Calculated properties

| compound | space group | theory | remark | enthalpy of mixing ΔH_mix from the Pm end members Ti2Zr2Se7Te and Ti2Mo2Se7Te [meV per atom] |
|---|---|---|---|---|
| Ti2ZrMoSe7Te | Pm | r²SCAN-L | doubtful: it includes the strain energy of another functional's geometry | 32.03 |